When MgB₂SnO₆ [R-3] (using the MgB₂TiO₆ cell parameters) is calculated with DFT (PBEsol), the average nearest-neighbor distance is 1.507 angstrom and the average Sn-site bond length (6 nearest neighbors) is 2.049 angstrom.
We ran r2SCAN meta-GGA on In₃AlN₄ [Pm] (using the In₃GaN₄ cell parameters) and found that its average nearest-neighbor distance is 2.036 angstrom and its average Al-site bond length (4 nearest neighbors) is 1.959 angstrom.
We ran DFT (PBEsol) on cubic perovskite CaSnO₃ (using the PbSnO₃ cell parameters) and found that its average nearest-neighbor distance is 2.202 angstrom and its average Ca-site bond length (12 nearest neighbors) is 2.875 angstrom.
We ran r2SCAN+D3(BJ) on H₂SeO₄ [P2₁2₁2₁] (+1% strain along [010], no Poisson relaxation) and found that its average nearest-neighbor distance is 1.261 angstrom, its min. O–1NN distance is 1.010 angstrom and its longest O–neighbour distance in the first coordination sphere is 1.624 angstrom.
When ZrPt₃Si₄ [Pm] ((001) biaxial strain, ε∥ = +3%, ε⊥ = 0) is calculated with DFT (PBEsol), the average nearest-neighbor distance is 2.493 angstrom, the min. Pt–1NN distance is 2.419 angstrom and the longest Pt–neighbour distance in the first coordination sphere is 3.161 angstrom.
We ran DFT (PBE) on TaW₆ [Fmmm] ((010) biaxial strain, ε∥ = +2%, ε⊥ = 0) and found that its average nearest-neighbor distance is 2.791 angstrom, its min. Ta–1NN distance is 2.791 angstrom and its longest Ta–neighbour distance in the first coordination sphere is 2.881 angstrom.
We ran DFT (PBEsol) on PdNi₃Ge₄ [Pm] (-2.25% strain along [001], no Poisson relaxation) and found that its average nearest-neighbor distance is 2.352 angstrom, its min. Pd–1NN distance is 2.410 angstrom and its longest Pd–neighbour distance in the first coordination sphere is 2.826 angstrom.
We ran DFT (PBEsol) on ZnAl2S4 [Fd-3m] (on the lattice of ZnCr2S4) and found that its average nearest-neighbor distance is 2.317 angstrom and its average Al-site bond length (6 nearest neighbors) is 2.386 angstrom.